DFT (PBEsol) run on cobalt monosilicide in P213, randomly placed interstitial C atoms, c = 12.0/100 per lattice site, FM starting guess (remark: the interstitials may not be on their most stable site; the lattice partly rebuilt itself on relaxing; a cell changed shape, which a film might not allow; not fully relaxed) finished: typical distance from C to the nearest C = 2.76 Å, typical distance from C to the nearest Co = 1.91 Å, typical distance from C to the nearest Si = 1.89 Å, typical distance from Co to the nearest Co = 2.59 Å, typical distance from Co to the nearest Si = 2.27 Å, typical distance from Si to the nearest Si = 2.62 Å